When Hf2Ti3CN4 in R3m (+1.5% shear strain between [0001] and [1-100]) is calculated with SevenNet-l3i5 (machine-learned potential), the E_strained − E_unstrained is 1.179 meV atom⁻¹ and the shear stress is 2.377 GPa. When MnFe4Co3 in Pm is calculated with PBEsol, the formation enthalpy is 0.04 eV per atom. We ran EAM (force field) on AgAl3 in P4/mmm (on the lattice of CoAl3) (remark: without LO-TO splitting) and found that its maximum zone-center phonon frequency (no LO-TO splitting) is 327 cm⁻¹. We ran PBEsol on LiTaTeO6 in Imma (remark: without LO-TO splitting) and found that its maximum zone-center phonon frequency (no LO-TO splitting) is 912 cm⁻¹. We ran BLYP on a sheet of Cu2SO4 and found that its IP is 5.37 eV. We ran PBE on NaHgP in P63mc and found that its elastic constant C44 is 4.24 GPa and its Voigt-Reuss-Hill Poisson ratio ν_VRH is 0.338. When 1T-TiSe2 in P-3m1 (+3% equibiaxial strain in (0001)) is calculated with PBE+D3(BJ), the a is 3.586 Å, the c lattice constant is 5.772 Å, the crystal density is 5.316 g cm⁻³, the average nearest-neighbor distance ⟨dNN⟩ is 2.563 Å, the shortest Se nearest-neighbour distance is 2.563 Å and the longest Se–neighbour distance in the first coordination sphere is 2.563 Å. When unstrained TiSe2 (CdI2 type, P-3m1) is measured, a = 3.548, c = 5.998 Å. When unstrained TiSe2 (hexagonal, P-3m1) is measured, the density is 5.26 g/cm³. We ran HSE06 on GeZr2O6 in Immm and found that its calculated Eg^dir is 2.314 eV. We ran MACE-MPA-0 (machine-learned potential) on Be2Zn2STe3 in Cm (+1% equibiaxial strain in (001)) and found that its E_strained − E_unstrained is 1.344 meV atom⁻¹ and its ⟨σ∥⟩ (tension positive) is 0.907 GPa. We ran PET-OMat-S+D3(BJ) (machine-learned potential) on SrPbAsI in Pmm2 and found that its formation enthalpy is -0.70 eV per atom. When HfZrCu6B in P4mm is calculated with SevenNet-0 (machine-learned potential), the formation enthalpy is -0.07 eV per atom. When TaVSe5 in I4mm (under 1.5 GPa pressure) is calculated with LDA, the average volume per atom is 34.5 Å³ per atom.